PBEsol on HSE06 geometries predicts that Mn on Si's site in diamond cubic Si (Fd-3m) (charge 0, spin 3/2, about C3v symmetry, nucleus: Si with 3 Si at 2.33 to 2.36 Å and 1 Mn at 2.48 Å, 2.48 Å from the atom with the most spin, mean of 3 alike) (remark: may be spin-contaminated; the isotropic part lacks core polarization) has an isotropic ²⁹Si hyperfine coupling a of 31.1 MHz and an axial ²⁹Si hyperfine coupling b (A∥ = a + 2b) of 4.42 MHz.